First-principles data

MoF6 adsorbed on a full inhibitor layer of aniline (bound by aniline → C6H6N* + ½ H2; 2.7 per nm²), less one molecule per cell, on bare W(110) (1.48 nm² cell) was studied in optB88-vdW//r²SCAN+rVV10 (remark: not checked against measurements), where its molecular adsorption energy (negative if bound) equals -4.27 eV.
The reaction N-H* + RuCp2 → N-Ru(C5H5)* + CpH (RuCp2 = bis(cyclopentadienyl)ruthenium) on a-Si₃N₄ with 4.3 F/nm² and 4.3 NH/nm² (supercell area 1.16 nm², p_gas = 10 Pa) was studied in transition-state theory on rev-vdW-DF2//r²SCAN+rVV10 (remark: not checked against measurements; its edge-sharing tetrahedra may be unusually reactive; one patch of a glass that a learned potential made; the slab has a lower form), where its Arrhenius activation energy of desorption of the gaseous product (250 °C) equals 1.60 eV and its log10 of the rate constant of desorption of the gaseous product in s⁻¹ (250 °C) equals 3.7.
The reaction Ru(acac)(CO)2* + H2 → RuH(CO)2* + Hacac on hydroxylated monoclinic ZrO2(-111), with 4.5 bridging OH per nm², carrying the product of Ru(acac)2(CO)2 → Ru(acac)(CO)2* + acac* (supercell area 1.33 nm², p_gas = 10 Pa) was studied in transition-state theory on ωB97M-V//r²SCAN+rVV10 (remark: not checked against measurements; a higher saddle may lie on the way; the precursor's own reaction is doubtful), where its log10 of the net rate per site in s⁻¹, ignoring competing reactions (150 °C) equals -13.8, its log10 of the net rate per site in s⁻¹, ignoring competing reactions (250 °C) equals -10.6, its log10 of the net rate per site in s⁻¹, ignoring competing reactions (350 °C) equals -8.5 and its log10 of the net rate per site in s⁻¹, ignoring competing reactions (450 °C) equals -6.9.
The reaction Ta(NtBu)(NMe2)3 → Ta(NtBu)(NMe2)2* + NMe2* (Ta(NtBu)(NMe2)3 = (tert-butylimido)tris(dimethylamido)tantalum) at a full inhibitor layer of butanethiol (bound by BuSH → C4H9S* + ½ H2; 6.1 per nm²), less one molecule per cell, on clean Cu(111) surface (simulation cell cross-section 1.48 nm²) was studied in r²SCAN+rVV10 (remark: a surface atom is drawn up, over an unknown barrier; an inhibitor lifts off the surface, over an unknown barrier; an unconfirmed saddle; includes a rearrangement of the surface; the inhibitors move aside, over an unknown barrier), where its Bader charge of the reacting Cu atom at the transition state equals 0.43 e, its Bader charge of the reacting Ta atom at the transition state equals 2.38 e and its Bader charge of the reacting N atom at the transition state equals -1.17 e.
Within ωB97M-V//r²SCAN+rVV10, the reaction O-H* + Ru(dmbd)(CO)3 → O-Ru(CO)3(dmbd·H)* (Ru(dmbd)(CO)3 = tricarbonyl(2,3-dimethylbutadiene)ruthenium) on (1̄11) facet of monoclinic HfO₂ bearing 2.3 terminal and 2.3 bridging hydroxyl (OH) groups per square nanometer (simulation cell cross-section 1.31 nm²) (remark: not checked against measurements) is found to have a reaction energy (from the separated reactants to the adsorbed products, with the surface annealed) of -0.54 eV.
Within r²SCAN+rVV10, the reaction Hf(MeCp)2Me2 → HfC13H17* + CH3* (Hf(MeCp)2Me2 = dimethylbis(methylcyclopentadienyl)hafnium) on amorphous MoO₃ with 4.1 OH/nm² (model of the native oxide on Mo) (simulation cell cross-section 1.46 nm²) (remark: not checked against measurements; its electronic state is in doubt; one patch of a glass that a learned potential made; the path was followed in a higher electronic state; the product isn't quite the equation's) is found to have a reaction energy (from the separated reactants to the adsorbed products) of -2.44 eV.
The reaction Ge-H* + MoOCl4 → Ge-Cl* + MoHOCl3 on Ge(100)-(2×1), with one H on each dimer atom (1.28 nm² cell, gas at 10 Pa) was studied in transition-state theory on HSE06-D3(BJ)//r²SCAN+rVV10 (remark: r2SCAN+rVV10 missed its lab check on sticking probabilities; an electron probably moves on adsorption; its electronic state is in doubt), where its log10 of the net rate per site in s⁻¹, ignoring competing reactions (150 °C) equals 1.4, its log10 of the net rate per site in s⁻¹, ignoring competing reactions (250 °C) equals 1.8, its log10 of the net rate per site in s⁻¹, ignoring competing reactions (350 °C) equals 1.5 and its log10 of the net rate per site in s⁻¹, ignoring competing reactions (450 °C) equals 1.3.
The reaction [C5H7O2]* + Ru(EtCp)2 → EtCp* + [C5H7O2]Ru(EtCp)* (Ru(EtCp)2 = bis(ethylcyclopentadienyl)ruthenium) at a full inhibitor layer of acetylacetone (enol) (bound by Hacac + OH* → C5H7O2* + H2O; 2.5 per nm²), less one molecule per cell, on disordered RuO2 layer on Ru(0001), with 3.8 OH per nm² (a model of ruthenium's native oxide) (1.57 nm² cell, gas at 10 Pa) was studied in transition-state theory on optB88-vdW//r²SCAN+rVV10 (remark: not checked against measurements; from a constrained structure, not a true saddle; its electronic state is in doubt; one patch of a glass that a learned potential made; the final products' energy is unknown; with estimated vibrations), where its log10 of the net rate per site in s⁻¹, ignoring competing reactions (150 °C) equals -29.8, its log10 of the net rate per site in s⁻¹, ignoring competing reactions (250 °C) equals -22.1 and its log10 of the net rate per site in s⁻¹, ignoring competing reactions (350 °C) equals -18.5.
Within transition-state theory on r²SCAN+rVV10, the reaction [C7H17NO2Si]H* + Ru(EtCp)2 → [C7H17NO2Si]Ru(EtCp)* + EtCpH (Ru(EtCp)2 = bis(ethylcyclopentadienyl)ruthenium) at a full inhibitor layer of (3-aminopropyl)triethoxysilane (bound by APTES + H* → SiC7H18NO2* + C2H6O; 1.4 per nm²) on amorphous SiO2 with 4.1 OH per nm² (1.45 nm² cell, gas at 10 Pa) (remark: not checked against measurements; an unconfirmed saddle; one patch of a glass that a learned potential made; the separated products may be too high; the slab has a lower form; with estimated vibrations) is found to have a log10 of the net rate per site in s⁻¹, ignoring competing reactions (150 °C) of -25.8, a log10 of the net rate per site in s⁻¹, ignoring competing reactions (250 °C) of -20.6 and a log10 of the net rate per site in s⁻¹, ignoring competing reactions (350 °C) of -17.7.
The reaction Ru(PhEt)(Et-chd) → Ru(PhEt)* + Et-chd* (with further changes of bonds; Ru(PhEt)(Et-chd) = (1-ethyl-1,4-cyclohexadiene)(ethylbenzene)ruthenium) on clean C54-TiSi₂(001) surface (supercell area 1.57 nm², p_gas = 10 Pa) was studied in transition-state theory on rev-vdW-DF2//r²SCAN+rVV10 (remark: this method missed its lab check on sticking probabilities; a by-product's leaving isn't counted; a higher saddle may lie on the way; crowded by its periodic images; other bonds change too; the adsorbed molecule has a nearly broken bond; the product can fall back, so it assumes a further step that takes 1 s; the saddle may be that of another motion; the slab has a lower form), where its log10 of the net rate per site in s⁻¹, ignoring competing reactions (150 °C) equals 0.5, its log10 of the net rate per site in s⁻¹, ignoring competing reactions (250 °C) equals 0.3, its log10 of the net rate per site in s⁻¹, ignoring competing reactions (350 °C) equals 0.2 and its log10 of the net rate per site in s⁻¹, ignoring competing reactions (450 °C) equals 0.1.
The reaction O-H* + Ru(cymene)(chd) → O-Ru(cymene)(chd·H)* (Ru(cymene)(chd) = (1,3-cyclohexadiene)(p-cymene)ruthenium) on H/O/TiN(111) with a full O layer on the next-layer N sites and an H:O ratio of 1:3, H sitting on O (supercell area 0.93 nm², p_gas = 10 Pa) was studied in transition-state theory on r²SCAN+rVV10 (remark: this method missed its lab check on sticking probabilities; a higher saddle may lie on the way; crowded by its periodic images; the product can fall back, so it assumes a further step that takes 1 s), where its log10 of the net rate per site in s⁻¹, ignoring competing reactions (150 °C) equals -7.3, its log10 of the net rate per site in s⁻¹, ignoring competing reactions (250 °C) equals -8.2, its log10 of the net rate per site in s⁻¹, ignoring competing reactions (350 °C) equals -9.3 and its log10 of the net rate per site in s⁻¹, ignoring competing reactions (450 °C) equals -10.1.
The reaction Ru(C5H5)(CO)2* + H2 → RuH(CO)2* + CpH on amorphous Ta2O5 with 4.7 OH per nm², carrying the product of O-H* + RuCpEt(CO)2 → O-Ru(C5H5)(CO)2* + C2H6 (1.27 nm² cell, gas at 10 Pa) was studied in transition-state theory on r²SCAN+rVV10 (remark: not checked against measurements; a higher saddle may lie on the way; one patch of a glass that a learned potential made; the slab has a lower form), where its log10 of the prefactor of the reaction from the adsorbed state in s⁻¹ (250 °C) equals 10.2 and its log10 of the rate constant of the reaction from the adsorbed state in s⁻¹ (250 °C) equals -2.3.